the reaction Zn(C2H5)2* → Zn(C2H5)* + C2H5* on Ru(0001) precovered with 3.1 Me-amd per nm², 1.59 nm² cell, Me-amd: N,N'-dimethylacetamidinate | r2SCAN+rVV10//rev-vdW-DF2 (remark: the same calculation in rev-vdW-DF2 missed its lab check on clean surfaces' barriers; any barrier to entering the layer is left out; the top lies below the separated reactants or products) | transition-state energy relative to the gas-phase reactant -1.17 eV
polar o-HfO₂ with 6.25% of the cations replaced by Na and 4.69% of the O sites left vacant as compensation, zero external stress, single Hf₃₀Na₂O₆₁ SQS cell, lowest-lying free (unconstrained) switching path found, 32-f.u. cell | DFT (r2SCAN) (remark: not checked against measurements; the path passes a structure below both polar states) | polarization switching barrier 9.2 meV per formula unit
Re adatom on free-standing 1L 1H-MoSe₂ with one top-face Se atom exchanged for O | HSE06+rVV10 on r2SCAN+rVV10 geometries (remark: not checked against measurements; a trap on the path costs more to leave; leaving the opening costs more) | top-to-bottom penetration barrier (E_b) from the as-landed adsorbed state 0.26 eV | ΔE‡ for upward passage through the sheet, relative to the landing site on the lower face 1.91 eV
La_i in amorphous MgSiO₃, ground-state site in each structural model, averaged over models | HSE06 on r2SCAN geometries (remark: not checked against measurements; a learned potential made the glass; charge or spin leaves the guest in some cells; an electronic state is unsure) | (+1/0) donor level above the valence band 5.38 eV
Dy2O3 (Ia-3), Pt on Dy's site, on the 24d site with 6 O neighbours at a mean 2.28 Å | DD-RSH-CAM | nearest-neighbor Pt-O distance (charge state 0) 2.02 Å | magnitude of the Pt displacement from its lattice site for defect charge 0 0.15 Å | nearest-neighbor Pt-O distance (charge state -1) 1.98 Å | magnitude of the Pt displacement from its lattice site for defect charge -1 0.82 Å | nearest-neighbor Pt-O distance (charge state -3) 2.00 Å | magnitude of the Pt displacement from its lattice site for defect charge -3 1.31 Å
HfZrO4 (Pc), interstitial H next to interstitial H, polar orthorhombic phase, Hf and Zr in alternate (001) planes, charge -2, C1 symmetry, local vibrational mode: the 3rd highest of 6 | HSE06 at r2SCAN's lattice | harmonic mode frequency ω (96-site supercell, Brillouin zone sampled at one point) 1379 cm^-1
cubic GaAs (gallium(III) arsenide) (F4̄3m), Ge replacing Ga at a full screw dislocation, Burgers vector 1/2⟨110⟩, line along ⟨110⟩, core structure: glide set, reconstructed with a double period, one defect per 16.0 Å of line | HSE06 on r2SCAN geometries (remark: not checked against measurements) | most stable charge state at the dislocation core with the Fermi level at mid-gap 1 e | thermodynamically stable defect charge state in bulk, midgap Fermi level 1 e | +1/0 charge-state transition energy at the dislocation core, referenced to the bulk valence band edge 0.71 eV | 0/-1 charge-state transition energy at the dislocation core, referenced to the bulk valence band edge 0.91 eV
zircon-type hafnium orthosilicate, v_Hf-P_Si associate, charge 0, spin 1/2, about C1 symmetry, nucleus: O with 1 Si at 1.63 Å and 2 Hf at 2.11 to 2.26 Å, 2.85 Å from the atom with the most spin | hybrid DFT (HSE06) (remark: this charge is never the stable one) | isotropic hyperfine interaction with the oxygen-17 nucleus -3.38 MHz | axial component of the ¹⁷O hyperfine tensor, (A∥ − A_iso)/2 -2.92 MHz | C_Q(¹⁷O) 2.92 MHz | asymmetry parameter η 0.87 | Voronoi spin population of the atom 0.014 electrons | N_s↑ − N_s↓ in the atom's PAW sphere 0.001 electrons